When a Ga dangling bond (backed by three N) with added H near the interface of SiO2 on GaN(1-100) (in the GaN, 0.6 Å away from interface 1) is calculated with TASK (remark: one site in one model; a metastable level in HSE06; a lower structure may be missing; the passivant doesn't stay bonded at the defect; the defect moves or rebonds away from this site; the same calculation in HSE06 missed its lab check), the thermodynamic charge-state transition energy (+2/+1) from the valence band top of GaN is 1.86 eV and the thermodynamic charge-state transition energy (+1/0) from the valence band top of GaN is 0.68 eV.
We ran HISS on N vacancy close to the GaN(0001)/Al2O3 interface (1.5 Å deep in GaN, interface 1, Ga-face (0001) GaN/Al2O3) (remark: one site in one model; one charge is only metastable; the same calculation in HSE06 missed its lab check) and found that its thermodynamic charge-state transition energy (-1/-2) from the valence band top of GaN is 4.79 eV, its thermodynamic charge-state transition energy (-1/-3) from the valence band top of GaN is 4.60 eV and its thermodynamic charge-state transition energy (-2/-3) from the valence band top of GaN is 4.42 eV.
When a near-interface interstitial H atom in the pseudomorphic Al0.25Ga0.75N-on-GaN(0001) stack (2.5 Å into the Al0.25Ga0.75N from interface 1, the Ga face, (0001), of GaN against Al0.25Ga0.75N, bonded to 1 N at charge +1, bonded to 3 Ga at charge -1) is calculated with TASK (remark: one site in one model; one charge is only metastable; the same calculation in HSE06 missed its lab check), the thermodynamic charge-state transition energy (+1/0) from the valence band top of GaN is 3.24 eV.
We ran TASK on a •N≡Ga3 center near the Si3N4 interface with polar GaN surfaces (1.0 Å deep in GaN, interface 2, N-face (000-1) GaN/Si3N4) (remark: one site in one model; the same calculation in HSE06 failed its lab check on Si and SiC) and found that its thermodynamic charge-state transition energy (0/-1) from the valence band top of GaN is 0.79 eV.